Computed values

DFT-PBEsol predicts that Ga1 Ti5 (Cmmm) (+2% [001] uniaxial strain) (remark: without LO-TO splitting) has a highest zone-center phonon frequency of 256 cm⁻¹.
DFT-PBEsol gives Cs2NaSbBr6 (Fm-3m) (remark: without LO-TO splitting) a highest zone-center phonon frequency of 172 cm⁻¹.
DFT-PBEsol gives Bi1 F5 Na2 O1 (I4mm) (remark: without LO-TO splitting) a highest zone-center phonon frequency of 662 cm⁻¹.
DFT-PBEsol gives Ag1 Cs3 K2 Sb2 (R3̄m) (under biaxial strain of -4.5% in the (0001) plane, other dimensions fixed) (remark: without LO-TO splitting) a highest zone-center phonon frequency of 185 cm⁻¹.
PET-OMat-S (machine-learned potential) gives NbTa7 (P4/mmm) (remark: without LO-TO splitting) a highest zone-center phonon frequency of 182 cm⁻¹.
DFT (r2SCAN) predicts that Ag2 Ga2 La1 (I4/mmm) (remark: without LO-TO splitting) has a highest zone-center phonon frequency of 219 cm⁻¹.
HSE06+D3 predicts that In1 Si1 Te3 (P3̄1m) (remark: without LO-TO splitting) has a highest zone-center phonon frequency of 500 cm⁻¹.
DFT-PBEsol predicts that In1 Zn6 Zr2 (P6/mmm) (remark: without LO-TO splitting) has a highest zone-center phonon frequency of 229 cm⁻¹.
PET-OMat-S (machine-learned potential) gives H1 I2 K1 (I4/mcm) ((001)-plane biaxial strain: +1.5%) (remark: without LO-TO splitting) a highest zone-center phonon frequency of 754 cm⁻¹.
DFT (r2SCAN) gives Au4 Cu3 (I4/mmm) (remark: without LO-TO splitting) a highest zone-center phonon frequency of 209 cm⁻¹.
DFT-PBEsol gives As2 Bi2 Ga1 In3 (Pmm2) (remark: without LO-TO splitting) a highest zone-center phonon frequency of 205 cm⁻¹.
hybrid DFT (HSE06) predicts that ScAl2Si (Cmcm) (remark: without LO-TO splitting) has a highest zone-center phonon frequency of 365 cm⁻¹.